Computed values

compound & system & theory & remark & total electron-impact ionization cross section at 12 eV [Å²] & total electron-impact ionization cross section at 15 eV [Å²] & total electron-impact ionization cross section at 20 eV [Å²] & total electron-impact ionization cross section at 30 eV [Å²] & total electron-impact ionization cross section at 50 eV [Å²] & total electron-impact ionization cross section at 70 eV [Å²] \\
\hline
gaseous TaF5(AsH3) & name: (arsine)pentafluorotantalum & binary-encounter-Bethe (BEB) theory on Hartree-Fock orbitals with an ωB97M-V threshold & not checked against measurements; Hartree-Fock's electronic state may differ from DFT's & 0.0277 & 0.342 & 1.79 & 5.68 & 9.60 & 11.1 \\
gaseous LiF & name: lithium fluoride & binary-encounter-Bethe (BEB) theory on Hartree-Fock orbitals with an ωB97M-V threshold & not checked against measurements & 0.0466 & 0.422 & 1.07 & 1.91 & 2.66 & 2.92 \\
gaseous GaH(OH)2 & name: hydridodihydroxogallium & binary-encounter-Bethe (BEB) theory on Hartree-Fock orbitals with an ωB97M-V threshold & not checked against measurements & 0.0473 & 0.505 & 1.78 & 3.80 & 5.76 & 6.45 \\
gaseous SiF2ClBr & name: bromochlorodifluorosilane & binary-encounter-Bethe (BEB) theory on Hartree-Fock orbitals with an ωB97M-V threshold & not checked against measurements & 0.0344 & 0.796 & 2.79 & 6.13 & 9.16 & 10.0 \\
gaseous InF3(SMe2) & name: (dimethyl sulfide)trifluoroindium & binary-encounter-Bethe (BEB) theory on Hartree-Fock orbitals with an ωB97M-V threshold & not checked against measurements & 0.115 & 0.523 & 2.79 & 7.21 & 11.9 & 13.6 \\
gaseous SiOBr2 & name: dibromooxosilicon & binary-encounter-Bethe (BEB) theory on Hartree-Fock orbitals with an ωB97M-V threshold & not checked against measurements & 0.128 & 1.23 & 3.92 & 7.48 & 10.3 & 10.9 \\
gaseous SiCl3(OtBu) & name: (tert-butoxy)trichlorosilane & binary-encounter-Bethe (BEB) theory on Hartree-Fock orbitals with an ωB97M-V threshold & not checked against measurements & 0.123 & 1.53 & 6.47 & 14.0 & 20.7 & 22.3 \\
gaseous CrOCl3 & name: trichlorooxochromium & binary-encounter-Bethe (BEB) theory on Hartree-Fock orbitals with an ωB97M-V threshold & not checked against measurements; its ionization threshold is unsure; Hartree-Fock's electronic state may differ from DFT's & 0.0913 & 0.985 & 3.83 & 7.88 & 11.5 & 12.3 \\
gaseous SiHMeCl2 & name: dichloro(methyl)silane & binary-encounter-Bethe (BEB) theory on Hartree-Fock orbitals with an ωB97M-V threshold & not checked against measurements & 0.0923 & 1.10 & 4.02 & 8.15 & 11.4 & 12.0 \\
gaseous PtCl2(CO) & name: carbonyldichloroplatinum & binary-encounter-Bethe (BEB) theory on Hartree-Fock orbitals with an ωB97M-V threshold & not checked against measurements; Hartree-Fock's electronic state may differ from DFT's & 0.282 & 1.60 & 4.40 & 8.64 & 12.4 & 13.3 \\
gaseous GaMe(OH)2 & name: dihydroxo(methyl)gallium & binary-encounter-Bethe (BEB) theory on Hartree-Fock orbitals with an ωB97M-V threshold & not checked against measurements & 0.0820 & 0.610 & 2.41 & 5.23 & 7.93 & 8.80 \\
gaseous NEt & name: ethylnitrene & binary-encounter-Bethe (BEB) theory on Hartree-Fock orbitals with an ωB97M-V threshold & not checked against measurements & 0.144 & 0.578 & 1.98 & 4.29 & 6.39 & 6.93 \\